According to rev-vdW-DF2, the transition state of oxygen in-diffusion at the scandium-terminated ScSi(010) surface (axes c < a < b, the most weakly bound atom of an adsorbed layer of 5.2 O atoms/nm² (3 per cell), with the others left on the surface, between its most stable site up to 2.15 Å deep and that 2.15 to 4.3 Å deep) (remark: the saddle leads to a state with a displaced host atom) has a z(O) − z(top atoms of clean surface) of -3.88 angstrom, a shortest O–Sc distance of 2.09 angstrom, a shortest O–Si distance of 2.50 angstrom, a nearest-neighbor O–O distance between this atom and the rest of the layer of 5.55 angstrom and a QTAIM charge of O of -1.35 e.